DFT results

Formula & Space group & Case & Functional & Remark & Result \\
\hline
NiCl2(10-14) surface & - & ligand transfer Cl* + Hdmae → dmae* + HCl (dmae = 2-dimethylaminoethoxide), which hands dmae to a top Ni atom (originally bonded to 5 Cl), 1.44 nm² cell & HSE06-D3(BJ)//r²SCAN+rVV10 & r2SCAN+rVV10 missed its lab check on barriers; a higher saddle may lie on the way; a lower path may exist; the barrier may be largely the molecule's release from another site & energy barrier from the adsorbed state 1.72 eV; energy of the transition state relative to the isolated reactants 0.34 eV; reverse barrier height referenced to the adsorbed products 0.89 eV \\
a-InGaZnO (In:Ga:Zn = 4:1:1) & - & O atom (of a hydroxyl; neighbours In at 2.04 Å (which has 6 O), In at 2.10 Å (6 O); H at 1.025 Å; 1.02 Å from the defect) at interstitial H (charge -1; as a hydroxyl; nearest metals Zn at 2.5 Å, In at 2.5 Å, In at 2.7 Å, In at 2.8 Å and In at 3.0 Å) & HSE06 on r²SCAN geometries & such values missed their lab check; a learned potential made the glass; metals trap two of the electrons, and in HSE06 such forms are almost never as stable as charge +1; includes a lasting rearrangement of the glass & ¹⁷O quadrupole coupling C_Q (eQV_zz/h) 3.48 MHz; quadrupolar asymmetry parameter ηQ 0.56 \\
a-InGaZnO (In:Ga:Zn = 3:2:1) & - & O atom (bonded to 3 In and 1 Zn; 3.88 Å from the defect) at interstitial H (charge +1; as a hydroxyl; nearest metals Ga at 2.5 Å, In at 2.6 Å, Ga at 2.6 Å, In at 2.7 Å and In at 2.8 Å) & HSE06 on r²SCAN geometries & such values missed their lab check; a learned potential made the glass & ¹⁷O quadrupole coupling C_Q (eQV_zz/h) 2.93 MHz \\
amorphous SiO2 with one OH group to six Si (modelled as Si36O75H6) & - & reaction Si-O + CH3OH → Si-OCH3 + H-O of one molecule with one Si-O bond, at one 1.64 Å bond picked as typical, with the attacked Si bonded to 4 O, and the leaving O to 2 Si at an angle of 132° to the bond, at the transition state & r²SCAN+rVV10 & the glass is a bond-switching model; leaves out any barrier to the bond's final parting & imaginary frequency (rest of the glass fixed) 1214 cm-1; Si–O distance (attacked atom to leaving atom) 1.76 angstrom; Si–O distance (attacked atom to the molecule's O) 1.78 angstrom; r(O_mol···H_transferred) 1.28 angstrom; d(O_leaving–H_transferred) 1.20 angstrom \\
B4 zinc(II) oxide & - & Na_Zn-S_O, charge 0, spin 1/2, about C3v symmetry, nucleus: O with 4 Zn at 1.96 to 1.98 Å, 3.21 Å from the atom with the most spin, mean of 3 alike & HSE06 hybrid DFT & this charge is never the stable one & ¹⁷O HFC principal value Aii (lowest in magnitude) -0.04 MHz; ¹⁷O principal hyperfine coupling constant (middle by magnitude) -0.06 MHz; oxygen-17 hyperfine interaction tensor eigenvalue farthest from zero -25.8 MHz; core spin-polarisation contribution to A_iso(¹⁷O) 7.36 MHz \\
wurtzite gallium(III) nitride & P63mc, #186 & Al_Ga-H_i, net spin 1 μB at charge 0 and 0 μB at charge -1 & DD-r²SCAN + one-dimensional multiphonon theory with HSE06 coupling & one charge is never the lowest (negative U); the pair isn't bound at some charges; such values missed their lab check badly, and real capture can be far faster & direct MPE electron capture cross section at 300 K (initial charge 0) 3e-14 cm² \\
gas-phase ligand exchange Hf(N(CH3)2)3Cp + BH3 → HfH(N(CH3)2)2Cp + BH2N(CH3)2 & - & - & PBE0-D3(BJ)//ωB97X-D3(BJ) & not checked against measurements & H(products) − H(reactants) at 298 K -85.6 kJ/mol \\
ordered Hf0.5Zr0.5O2 & Pc, #7 & Ti_Hf center, net spin 1 μB at charge -1 and 2 μB at charge -2 & HSE06 hybrid DFT & such values missed their lab check & Franck–Condon relaxation energy in charge state -1 after a vertical transition from charge state -2 0.94 eV; Huang–Rhys factor on the q = -1 potential energy surface, starting from the q = -2 structure 15; effective phonon frequency ħΩ for charge state -1 in the -1/-2 configuration coordinate diagram 54 meV; Franck–Condon relaxation energy in charge state -2 after a vertical transition from charge state -1 0.83 eV; Huang–Rhys factor on the q = -2 potential energy surface, starting from the q = -1 structure 15; effective phonon frequency ħΩ for charge state -2 in the -1/-2 configuration coordinate diagram 49 meV \\
otherwise H-covered 4H-SiC(11-20) & - & reaction SiH3CH3(g) → SiH2CH3* + H* (dissociative adsorption; SiH2CH3 goes to the C atom and H to the Si atom) at two bonded surface atoms (bare Si and bare C), 1.07 nm² cell & transition-state theory on RPBE//r²SCAN+rVV10 & r2SCAN+rVV10 missed its lab check on barriers & lg(r/s⁻¹) per vacant site for reaction from the gas phase at 1100 °C and 1 Torr -0.1; lg(r/s⁻¹) per vacant site for reaction from the gas phase at 1350 °C and 1 Torr 0.3; lg(r/s⁻¹) per vacant site for reaction from the gas phase at 1600 °C and 1 Torr 0.5 \\
a shorted capacitor of polar (Pca21) Hf0.5Zr0.5O2 (111) between Pt(111) electrodes & - & 6 cation planes thick, ordered alloy, fcc Pt strained to fit the film, abrupt single-domain model, polarization counted from cubic fluorite, with 1 O added for each outermost cation at its top interface, polarized toward the top interface & r²SCAN+rVV10 & not checked against measurements; an electrode reconstructed & out-of-plane electric field in the film (negative when opposite to the polarization) 5.1 MV/cm \\
N-adatom 2×2 surface of InN(0001), covered with H & - & reaction Zn(C2H5)2(g) + H* → ZnC2H5* + C2H6(g) (exchange with a surface group; the molecule's C atom bonds to the surface group's H atom, and the rest of the molecule stays on the surface) at a surface N adatom, 1.30 nm² cell & transition-state theory on HSE06-D3(BJ)//r²SCAN+rVV10 & not checked against measurements; a barrierless path may exist; a higher saddle may lie on the way & log rate (base 10, s⁻¹ per free site) with the gas at 1 Torr as the initial state, at 400 °C 1.6; log rate (base 10, s⁻¹ per free site) with the gas at 1 Torr as the initial state, at 550 °C 1.4; log rate (base 10, s⁻¹ per free site) with the gas at 1 Torr as the initial state, at 700 °C 1.3; lg(k/s⁻¹), intermediate → TS, at 400 °C 0.3; lg(k/s⁻¹), intermediate → TS, at 550 °C 2.6; lg(k/s⁻¹), intermediate → TS, at 700 °C 4.2 \\
F-terminated monoclinic HfO2(001) (7.6 bridging F/nm²) & - & N atom (bonded to 2 C and Hf, and to Hf of the surface; one of 2 alike) of intact adsorbed HfCp(NMe2)3, coverage 0.95 per nm² & PBEsol ΔSCF on r²SCAN+rVV10 geometries & not checked against measurements; one of several forms of this termination; the surface is metastable, as it has a lower form & core-level shift of N 1s, referenced to N bonded to 2 C and Hf in isolated HfCp(NMe2)3, mean of 3 such atoms 0.50 eV \\
indium(III) phosphide & F-43m, #216 & V_P at the P core of the 30° Shockley partial dislocation, Burgers vector 1/6⟨112⟩, line along ⟨110⟩, glide plane (111), core structure: glide set, with its core atoms paired along the line, one defect per 16.7 Å of line & HSE06 on r²SCAN geometries & the same calculation in r2SCAN missed its lab check in Si; includes the potential of a charged line, which depends on the cell & segregation energy to the dislocation with EF at VBM + 0.55 eV, sign chosen so that positive means attraction 0.79 eV; segregation energy to the dislocation with EF at VBM + 1.29 eV, sign chosen so that positive means attraction 1.72 eV \\
bare GaAs(110) & - & C atom (bonded to 3 C) of intact adsorbed Pt(MeCp)Me3, coverage 0.74 per nm² & PBEsol ΔSCF on r²SCAN+rVV10 geometries & its lab check passed, but had no case like this; partly dissociated, with a bond stretched by over 18% & binding energy Eb of the carbon 1s level with respect to the vacuum level of the surface without adsorbates (calibrated to one measured line) 289.30 eV \\
Ge(111) with a full H monolayer, one per outermost Ge, plus 1.6 adsorbed O per nm² & - & removal of one surface atom as GeO(g), 1.25 nm² cell & HSE06//r²SCAN+rVV10 & not checked against measurements; an upper bound & energy required for removal at the least strongly held site found, any ligands being taken from the surface 4.23 eV \\
atomic Cl on the Si-terminated C49-TiSi2(021) surface & - & axes a < c < b, 1.2 Cl atoms/nm², most stable site & rev-vdW-DF2 & the real surface would probably be partly covered by its own adatoms & largest atomic displacement in the host lattice 0.32 angstrom; lattice distortion energy of the host 0.20 eV \\
dissociation of adsorbed CO2 into adsorbed CO and O on O-precovered Rh(111) (9.9 O atoms per nm²) & - & 1.01 nm² cell & rev-vdW-DF2 & this method missed its lab check on clean surfaces' barriers; the layer rearranges into a higher form than its reference, and a lower one may exist; the search may have missed a lower arrangement of the layer & Ea of the reverse step, with the products adsorbed apart as the reference 1.13 eV \\
N on O's site near the interface of amorphous HfO2 on amorphous InGa3Zn2O8 & - & 0.6 Å into the amorphous InGa3Zn2O8 from interface 1, at a site bonded to 1 Ga + 1 Hf + 1 Zn & TASK & one site in one model; shallow levels aren't counted; includes a wider rearrangement of the stack; a more oxidized form may be more stable & q(EF = E_VBM), a-InGa3Zn2O8 5 e; q(EF = E_CBM), a-InGa3Zn2O8 -1 e \\
bixbyite indium(III) oxide & Ia-3, #206 & N_O-N_O, charge +2, spin 1, about C2 symmetry, nucleus: In with 4 O at 2.10 to 2.14 Å and 2 N at 2.25 Å, 2.25 Å from the atom with the most spin & r²SCAN on HSE06 geometries & - & NQCC of ¹¹⁵In 200 MHz; site spin magnetisation (Voronoi-cell integration) 0.018 electrons \\
reaction MoCp2Cl* → MoCp2* + Cl* on Mo(110) & - & - & rev-vdW-DF2 & - & d(Mo–Cl) at the transition state for the bond being cleaved 3.77 angstrom; absolute value of the transition-state imaginary frequency, frozen slab 55 cm-1; transition-state net Bader charge of the adsorbate -2.61 e; zero-point energy correction to the forward activation energy -0.01 eV \\
a-InGaZnO4 at a low density of 5.53 g/cm³ & - & O atom (neighbours Zn at 1.88 Å (which has 3 O), Ga at 1.90 Å (4 O), Zn at 1.99 Å (4 O), In at 2.21 Å (6 O)), defect-free, quenched sample 5, 1 eV broadening, energy scale calibrated to ZnO's measured peak & LAK with a full core hole on r²SCAN geometries & such values missed their lab check; a learned potential made the glass & E_onset (O K-edge, σ = 0.25 Mb) 532.46 eV; center of mass of the O K-edge XAS spectrum between 528 and 548 eV 538.70 eV; energy of the 1st of 4 peaks in the oxygen K-edge X-ray absorption spectrum 535.2 eV; O K-edge NEXAFS peak energy (2nd peak out of 4) 538.2 eV; oxygen K-edge NEXAFS peak position (3rd peak out of 4) 540.8 eV; O K-edge NEXAFS peak position (4th of 4) 545.9 eV \\
tungsten semicarbide & P-31m, #162 & vacancy-mediated migration of vanadium, on W's site, paired with a vacancy of W & RPBE on r²SCAN geometries & not checked against measurements; activation energies built on it missed their lab check & migration barrier Em (∥ [001]) 2.55 eV; upper bound on the migration barrier for three-dimensional diffusion 2.72 eV; peak energy of the highest impurity–vacancy exchange step, measured from the most strongly bound impurity–vacancy pair 2.21 eV \\
amorphous In-Ga-Zn oxide (In:Ga:Zn = 10:1:1) & - & O atom (bonded to 4 In at 2.14 to 2.29 Å), defect-free, quenched sample 5 & LAK on r²SCAN geometries & such values missed their lab check; a learned potential made the glass; the sign means little, as η is near 1 & ¹⁷O quadrupole coupling C_Q (eQV_zz/h) -0.93 MHz \\
α-cristobalite SiO2(101) with 4.9 single silanols per nm² & - & band of the bend of OH bonded to Si (one mode per cell) at the reacting site before the step Hf-O-H* + GaMe3 → Hf-O-GaMe2* + CH4 (earlier: HfCl4 binds at O-H and loses Cl as HCl, then H2O replaces the grafted group's Cl with OH, releasing HCl (three times)), 1.6 nm² cell & r²SCAN+rVV10 & not checked against measurements & per-cell infrared absorption intensity for light polarized normal to the surface 34 km/mol \\